DFT results

formula; symmetry; functional; remark; result
Sc11ThN12; #12; r2SCAN; -; magnetization M 0.00 μ_B/atom
In5Os(BO3)6; #2; r2SCAN; the magnetic order is undecided; magnetization M 0.03 μ_B/atom
V2WO8; #63; r2SCAN+rVV10; -; "crystal density 4.93 g/cm³; signed distance to the hull of all other phases (positive above) 139 meV atom⁻¹; cohesive energy 6.04 eV atom⁻¹"
Pd3PbSn5(001); #129; the study of adsorption in HSE06+D4 (starting from r2SCAN's structures); -; "H adsorption energy (HSE06+D4) 0.24 eV; adsorption energy E_ads of CO calculated using HSE06 with the D4 dispersion correction -0.98 eV; E_ads(H) − E_ads(CO) (HSE06+D4) 1.22 eV"